Simulation summary

Task: estimate the r2SCAN meta-GGA result for Zr2RuO6 in Pca21.
Answer: density 6.12 g/cm³, formation energy ΔE_cp relative to the most competing phases 85 meV atom⁻¹ and cohesive energy 6.67 eV atom⁻¹

Q: What does r2SCAN meta-GGA give for ScB in P-6m2 (remark: the magnetic order is undecided)?
A: The net magnetization is 0.17 μB/atom.

Q: What does GGA-PBEsol give for the (001) surface of Mg2Pd2H in Cmce?
A: The γ_surf is 1.23 J/m2.

Q: What does r2SCAN meta-GGA give for orthorhombic IrCaGe2 in Cmcm?
A: The G-modulus is 38 GPa and the tensile modulus is 97 GPa.

Q: What does r2SCAN+U+rVV10 give for orthorhombic ZrFeF7 in Cmc2_1?
A: The formation energy from the elements is -3.42 eV atom⁻¹.

Q: What does r2SCAN meta-GGA give for tetragonal Fe6Hf7Ge6H8 in I4/mmm?
A: The average volume per atom is 12.0 Å³ per atom.

Task: estimate the r2SCAN meta-GGA result for rhombohedral Mo2SrO5 in R3m.
Answer: average volume per atom 12.0 Å³ per atom

Task: estimate the the learned potential PET-MAD, at its own relaxed structure and not DFT's result for SrSb in C2/m.
Answer: mean atomic volume of the MLFF-optimized structure 35.04 Å³ per atom, MLIP formation energy (MLIP-relaxed structures) -1.100 eV atom⁻¹ and energy relative to competing phases from a machine-learning potential at its own optimized geometries 60 meV atom⁻¹

Task: estimate the r2SCAN+U result for orthorhombic NiAlO4H2 in Pmc2_1.
Answer: G-modulus 59 GPa and tensile modulus 153 GPa

Task: estimate the r2SCAN+U result for monoclinic Fe3NiO5F in P2_1.
Answer: highest magnetic moment on any atom 3.88 μB, magnetisation μ_0M 0.00 T and energy of the lowest non-ferromagnetic order relative to the ferromagnetic state -195 meV per magnetic atom

Q: What does r2SCAN+U+rVV10 give for orthorhombic Ti5Pb9O28 in Cmmm?
A: The density is 8.02 g/cm³, the formation energy ΔE_cp relative to the most competing phases is 36 meV atom⁻¹ and the N(E_F) is 0.03 per eV per atom.

Q: What does r2SCAN+rVV10 give for SnSe3 in P1?
A: The density is 5.33 g/cm³, the formation energy ΔE_cp relative to the most competing phases is 17 meV atom⁻¹ and the cohesive energy is 3.21 eV atom⁻¹.

Task: estimate the r2SCAN+rVV10 result for HoMnPS in P21/c.
Answer: density 6.09 g/cm³ and formation energy ΔE_cp relative to the most competing phases 122 meV atom⁻¹

Q: What does r2SCAN meta-GGA give for rhombohedral Ti4Y2Ba4O15 in R3?
A: The density is 5.77 g/cm³ and the cohesive energy is 6.57 eV atom⁻¹.

Q: What does r2SCAN meta-GGA give for NaSn in R-3m?
A: The K_0 is 25 GPa.

Task: estimate the r2SCAN+rVV10 result for Ga2SnTe in R3m.
Answer: formation energy from the elements -0.12 eV atom⁻¹

Q: What does r2SCAN meta-GGA give for orthorhombic TiGeO4 in Cmcm?
A: The average volume per atom is 11.6 Å³ per atom.

Q: What does r2SCAN+rVV10 give for Fr3KPt2BiSb3 in Pm?
A: The calculated min. direct gap is 1.00 eV.

Task: estimate the r2SCAN meta-GGA result for K2ZnP in R-3m.
Answer: net magnetization 0.00 μB/atom

Task: estimate the r2SCAN meta-GGA result for the (112) surface of PdAu in I41/amd.
Answer: WF 5.30 eV

Task: estimate the r2SCAN+rVV10 result for LiAgFe2Te4 in I-4.
Answer: density 5.32 g/cm³, formation energy ΔE_cp relative to the most competing phases 77 meV atom⁻¹ and cohesive energy 3.31 eV atom⁻¹

Q: What does r2SCAN meta-GGA give for Hf6MnCo9Si2 in P-3m1 (remark: the magnetic order is undecided)?
A: The highest magnetic moment on any atom is 2.52 μB, the magnetisation μ_0M is 0.29 T, the absolute value of the spin polarization at E_F is 30 % and the energy of the lowest non-ferromagnetic order relative to the ferromagnetic state is 3 meV per magnetic atom.

Q: What does r2SCAN+U give for monoclinic Ga2Ni2O5 in Cm?
A: The density is 6.17 g/cm³ and the formation energy ΔE_cp relative to the most competing phases is 102 meV atom⁻¹.

Q: What does r2SCAN meta-GGA give for monoclinic V4Nb4Sr5K3O24 in C2?
A: The average volume per atom is 12.3 Å³ per atom.

Task: estimate the r2SCAN meta-GGA result for monoclinic Ga2TeF4 in P2_1/c.
Answer: average volume per atom 18.1 Å³ per atom

Q: What does diffusion Monte Carlo on cohesion (with LDA's fixed nodes, against r2SCAN+rVV10) give for monoclinic silicon monosulfide in C2/c?
A: The diffusion Monte Carlo correction to the cohesive energy is -0.14 eV atom⁻¹.

Task: estimate the r2SCAN meta-GGA result for monoclinic Mg3B2N4 in P2/c.
Answer: density 1.93 g/cm³, formation energy ΔE_cp relative to the most competing phases 40 meV atom⁻¹ and cohesive energy 5.16 eV atom⁻¹

Task: estimate the r2SCAN+rVV10 result for tetragonal MnLiAs in P4/nmm.
Answer: net magnetization 0.00 μB/atom

Q: What does r2SCAN meta-GGA give for tetragonal Be5Ni8Mn2Ba2SiAs4 in I4/mmm?
A: The density is 6.40 g/cm³, the formation energy ΔE_cp relative to the most competing phases is 56 meV atom⁻¹, the cohesive energy is 4.37 eV atom⁻¹ and the N(E_F) is 0.36 per eV per atom.

Task: estimate the r2SCAN meta-GGA result for trigonal dichromium nitride in P-31m.
Answer: G-modulus 134 GPa and tensile modulus 321 GPa
As measured, it has a Young's modulus of 313.8 GPa (hexagonal).

Task: estimate the r2SCAN+rVV10 result for rhombohedral tin monoselenide in R3m (ISPIN = 1).
Answer: density 6.07 g/cm³ and cohesive energy 3.52 eV atom⁻¹
In the lab, SnSe (Pnma) shows a density of 6.18 g/cm³ (theoretical (fully dense) density) and a cohesive energy of 619 kJ/mol (heats of formation).

Q: What does PET-OMat, harmonic, on a structure that the potential relaxed and DFT didn't give for orthorhombic Ru2ZnO5 in Pmn2_1?
A: The lowest Γ-point optical phonon frequency from a machine-learned potential (negative if imaginary) is 40 cm-1, the highest Γ-point phonon frequency without LO-TO splitting (machine-learning potential) is 680 cm-1, the lowest phonon frequency at cell-doubling wavevectors from a machine-learning potential (negative if imaginary) is 15 cm-1, the MLIP minimum phonon frequency ω_min (negative if imaginary, otherwise 0) is 0 cm-1, the highest phonon wavenumber calculated with a machine-learning force field is 680 cm-1 and the average vibrational frequency calculated with a machine-learned force field is 376 cm-1.